Nb$_2$TiSiC$_4$ (P3m1), neutral carbon vacancy (next to 4 Nb), 32-atom cell, μ$_i$ = μ$_i$(pure element) / MACE-MPA-0 (machine-learned potential) / defect formation enthalpy ΔH$_f$: 0.81 eV
TiNb2Zn6 (P6/mmm), neutral Ti-on-Nb antisite, 27-atom cell, from the pure elements / r2SCAN / defect formation enthalpy ΔH$_f$: -0.47 eV
SnSi3 (P1), neutral Si vacancy (site 4 of 6), 32-atom cell, Si-rich / r2SCAN / defect formation enthalpy ΔH$_f$: 2.68 eV
Mg9LaRh3 (P-1), neutral Mg vacancy (next to 1 La, 6 Mg and 3 Rh), 26-atom cell, from the pure elements / HSE06 (remark: doubtful: it includes the strain energy of another functional's geometry) / defect formation enthalpy ΔH$_f$: 0.69 eV
Cs2HfBrI5 (I4mm), neutral I-on-Hf antisite, 36-atom cell, from the pure elements / AM05 (remark: doubtful: it includes the strain energy of another functional's geometry) / defect formation enthalpy ΔH$_f$: 6.33 eV
FeCoPtNi (I-4m2), neutral Co vacancy, 32-atom cell, from the pure elements / r2SCAN / defect formation enthalpy ΔH$_f$: 1.45 eV
YbAl2 (Fd-3m), neutral O interstitial, 24-atom cell, Yb-rich / r2SCAN (remark: doubtful) / defect formation enthalpy ΔH$_f$: -3.82 eV
Mg$_2$Zn$_3$S$_4$Se (Cm), neutral zinc vacancy (next to 3 S and 1 Se), 30-atom cell, μ$_i$ = μ$_i$(pure element) / optB88-vdW (remark: doubtful: it includes the strain energy of another functional's geometry) / defect formation enthalpy ΔH$_f$: 3.94 eV
Mg$_3$Zn$_3$S$_2$Te$_4$ (Cm), neutral sulfur vacancy (next to 1 Mg and 3 Zn), 36-atom cell, μ$_i$ = μ$_i$(pure element) / SCAN+rVV10 (remark: doubtful: it includes the strain energy of another functional's geometry) / defect formation enthalpy ΔH$_f$: 4.02 eV
Sr$_2$Ag$_3$AlSn$_4$ (P$\bar{4}$m2), neutral silver-on-tin antisite (site 1 of 3), 30-atom cell, μ$_i$ = μ$_i$(pure element) / PET-MAD-S 1.6 (machine-learned potential) / defect formation enthalpy ΔH$_f$: 0.31 eV
Sc$_3$Ge$_4$ (Cmcm), neutral germanium self-interstitial, Ge-rich case, periodic cell with 42 atoms / r2SCAN / defect formation enthalpy ΔH$_f$: 1.79 eV
Hf$_2$TaNbO$_8$ (Cmm2), neutral hafnium vacancy (site 2 of 2), 24-atom cell, μ$_i$ = μ$_i$(pure element) / PBEsol / defect formation enthalpy ΔH$_f$: 2.49 eV